MnCs2F5 (P4/mmm, No. 123), substitutional Co on the Mn site, site fraction 1/4 by PBEsol (remark: not the ground state; doubtful) → calculated widest gap near the Fermi level 0.522 eV
SnGe2Si9 (Cm, No. 8), substitutional Pb on the Sn site, site fraction 1/4 by DSH → calculated widest gap near the Fermi level 0.833 eV, calculated gap between filled and empty levels 0.833 eV